Calculated properties

| Formula | Space group | System | Functional | Remark | Energy of formation [eV] |
|---|---|---|---|---|---|
| CGeSi2 | P-4m2, No. 115 | neutral Si-on-Ge antisite (Si_{Ge}), vs. pure elements, 32 atoms/cell | SevenNet-0 (machine-learned potential) | doubtful: it relaxed to a cell whose proportions differ from the given one's by over 8% | 0.17 |
| GaO3Sc | Cm, No. 8 | neutral Ga-on-Sc antisite (Ga_{Sc}) (6-fold site), vs. pure elements, 30 atoms/cell | GGA-PBE | - | 4.45 |